Computed values

Formula	System	Theory	Remark	Result
monolayer CdCl2 on monolayer ZrSe2 (parallel, AbC BcA stacking)	site letters run upward, cations lowercase and anions uppercase, layers constrained to equal in-plane lattice constants	r²SCAN+rVV10	not checked against measurements	valence band maximum at the Γ point with respect to the top-surface vacuum level -5.984 eV; layer-resolved VBM weight (layer 1, numbered bottom to top) 100 %; layer-resolved VBM weight (layer 2, numbered bottom to top) 0.00 %; energy of the conduction band bottom at M with the top-side vacuum level set to zero -5.130 eV; contribution of layer 1 from the bottom to the conduction band minimum 100 %; contribution of layer 2 from the bottom to the conduction band minimum 0.00 %
gas-phase protolysis Ru(acac)3 + HI → Ru(acac)2I + Hacac	Hacac: acetylacetone (enol), acac: acetylacetonate	ωB97X-D3(BJ)	-	entropy of reaction at 298 K and 1 bar 50.9 J/(mol K); zero-point energy correction to the reaction enthalpy 11.9 kJ/mol
single manganese adatom on copper (111) subjected to 1.5% in-plane biaxial compression	-	RPBE	the same calculation in r2SCAN+rVV10 missed its lab check on metal adatoms	adsorption energy relative to the free atom (negative = bound) -1.970 eV
one additional C atom incorporated in an amorphous Ir45Ta55 matrix	averaged over supercells, no ZPE correction	r²SCAN	not checked against measurements; a learned potential made the glass	solution energy at the most stable site per atom, relative to diamond -1.44 eV